Calculated properties

Within r2SCAN, Al substituting for Zn in Cu2ZnSnO4 in Pmm2 (1 in 4) (remark: doubtful: it includes the strain energy of another functional's geometry) is found to have a substitution energy of -3.03 eV.
Within SCAN+rVV10, Te substituting for As (site 4 of 4) in Ga5Al2As4Sb3 in Cm (1 in 12) (remark: doubtful: it includes the strain energy of another functional's geometry) is found to have a substitution energy of 0.81 eV.
Strontium replacing calcium in CaIrAl4Si2 in P4/mmm, #123 (1 in 4) was studied in rMS-RPBEl (remark: doubtful: it includes the strain energy of another functional's geometry), where its substitution energy equals -0.08 eV.
Oxygen replacing phosphorus (site 2 of 3) in GaAl5P6 in P31m, #157 (1 in 18) was studied in r2SCAN+D3(BJ)-ATM, where its substitution energy equals -1.00 eV.
Cadmium replacing zinc (14-fold site) in Cu4Zn8Sn in C2/m, #12 (1 in 16) was studied in r2SCAN+SOC, where its substitution energy equals 0.26 eV.
Within rVV10, ruthenium replacing silicon in orthorhombic SiS2 (1 in 16) is found to have a substitution energy of 2.70 eV.
Aluminum replacing tin in ZrSnS2Se2 in P-1, #2 (1 in 4) was studied in LDA (remark: doubtful: it includes the strain energy of another functional's geometry), where its substitution energy equals -0.82 eV.
Within PBEsol, a substitutional vanadium dopant (12-fold site) in beta-W (1 in 32) is found to have a substitution energy of -0.13 eV.
Silver replacing magnesium in Ca5Mg in P-6m2, #187 (1 in 4) was studied in mBEEF (remark: doubtful: it includes the strain energy of another functional's geometry), where its substitution energy equals -1.07 eV.
Iron replacing platinum in Ba4PtO6 in R-3c, #167 (1 in 4) was studied in r2SCAN+rVV10, where its substitution energy equals -1.14 eV.
Within PET-MAD-S 1.6 (machine-learned potential), gold replacing mercury in Ba2Hg in I4/mmm, #139 (1 in 9) is found to have a substitution energy of -0.40 eV.
Rubidium replacing cesium in Cs2SbOF5 in I4mm, #107 (1 in 8) was studied in r2SCAN+SOC, where its substitution energy equals 0.15 eV.